Simulation summary

rhombohedral Fe2Bi3 intermetallic in R-3c was studied in r2SCAN meta-GGA, where its E_f equals 0.32 eV atom⁻¹. hexagonal Cu3Zn2Si (copper zinc silicide) in P6_3/mmc was studied in r2SCAN meta-GGA, where its E_f equals -0.02 eV atom⁻¹. Within r2SCAN meta-GGA, triclinic Ag10Ge4O13 in P-1 is found to have an E_f of -0.88 eV atom⁻¹. Y3ZrAl8 in P3m1 was studied in r2SCAN meta-GGA, where its E_f equals -0.56 eV atom⁻¹. orthorhombic La6Pd2Al intermetallic in Immm was studied in r2SCAN meta-GGA, where its E_f equals -0.47 eV atom⁻¹. orthorhombic Sr3Ga5 intermetallic in Cmcm was studied in r2SCAN meta-GGA, where its E_f equals -0.54 eV atom⁻¹. tetragonal K2Ac2Zr3O10 (potassium actinium zirconium oxide) in I4/mmm was studied in r2SCAN meta-GGA, where its E_f equals -3.40 eV atom⁻¹. Within r2SCAN meta-GGA, cubic HfCoCuSn intermetallic in F-43m is found to have an E_f of -0.21 eV atom⁻¹. Within r2SCAN meta-GGA, monoclinic Ni3Rh8 intermetallic in C2/m is found to have an E_f of 0.04 eV atom⁻¹. orthorhombic HgZnTe2 (mercury zinc telluride) in Pmc2_1 was studied in r²SCAN+rVV10, where its E_f equals -0.34 eV atom⁻¹. Within r2SCAN meta-GGA, K2Cu2MgSe4 in C2/m is found to have an E_f of -0.88 eV atom⁻¹. Within r²SCAN+rVV10, triclinic C7H13N3 in P-1 is found to have an E_f of -0.12 eV atom⁻¹. CaAgAuAl2 in Imm2 was studied in r2SCAN meta-GGA, where its E_f equals -0.42 eV atom⁻¹. Within r2SCAN meta-GGA, triclinic Cs2Sb3O(PO4)3 in P-1 is found to have an E_f of -2.12 eV atom⁻¹. tetragonal Sr2AgCuSe2F2 in P-4m2 was studied in r2SCAN meta-GGA, where its E_f equals -2.23 eV atom⁻¹. yavapaiite-type BaHf(PO4)2 was studied in r2SCAN meta-GGA, where its E_f equals -3.10 eV atom⁻¹. Within r2SCAN meta-GGA, V3Cr2Rh in P4/mmm is found to have an E_f of -0.17 eV atom⁻¹. trigonal KTl3Cr2O8 (potassium thallium chromium oxide) in P-3m1 was studied in r2SCAN meta-GGA, where its E_f equals -1.69 eV atom⁻¹. Within r²SCAN+rVV10, orthorhombic Cs2OSeCl4 in Cmcm is found to have an E_f of -1.52 eV atom⁻¹. tetragonal La2ThPN5 in I4/mcm was studied in r2SCAN meta-GGA, where its E_f equals -1.52 eV atom⁻¹. monoclinic Rb2IrCl2F4 in C2/m was studied in r2SCAN meta-GGA, where its E_f equals -2.08 eV atom⁻¹. Within r²SCAN+rVV10, monoclinic Y4AuTe2Se in P2/m is found to have an E_f of -1.54 eV atom⁻¹. monoclinic C12H8Br2O4S2 in C2/c was studied in r²SCAN+rVV10, where its E_f equals -0.14 eV atom⁻¹. Sr2Ca3Ga5Si5 in P-6m2 was studied in r2SCAN meta-GGA, where its E_f equals -0.54 eV atom⁻¹. Within r²SCAN+U+rVV10, trigonal CsSmMnBr6 (cesium samarium manganese bromide) in P312 is found to have an E_f of -1.81 eV atom⁻¹. tetragonal Mg2Ni5GaB2 (magnesium nickel gallium boride) in P4/mbm was studied in r2SCAN meta-GGA, where its E_f equals -0.37 eV atom⁻¹. orthorhombic europium orthosilicate was studied in r2SCAN meta-GGA, where its E_f equals -3.22 eV atom⁻¹. Within r2SCAN meta-GGA, cubic ScHfRuRh intermetallic in F-43m is found to have an E_f of -0.93 eV atom⁻¹. rhombohedral PbSn2Br6 (lead tin bromide) in R-3m was studied in r²SCAN+rVV10, where its E_f equals -0.86 eV atom⁻¹. trigonal KBiPdCl6 (potassium bismuth palladium chloride) in P312 was studied in r²SCAN+rVV10, where its E_f equals -1.26 eV atom⁻¹. Within r2SCAN meta-GGA, orthorhombic LaNi5Ga2 intermetallic in Immm is found to have an E_f of -0.30 eV atom⁻¹. tetragonal Sr10FeRu4O20 (strontium iron ruthenium oxide) in I4/m was studied in r²SCAN+U, where its E_f equals -2.48 eV atom⁻¹.